| Crystal | Space group | System | Method | Remark | Maximum zone-center phonon frequency (no LO-TO splitting) [cm-1] |
|---|---|---|---|---|---|
| MoF6 | Im-3m, #229 | external pressure of 6 GPa | HSE06+D3 | without LO-TO splitting | 838 |
| C13H16Ru | P-1, #2 | external pressure of 8 GPa | PET-OMAD-S+D3(BJ) (machine-learned potential) | without LO-TO splitting | 3198 |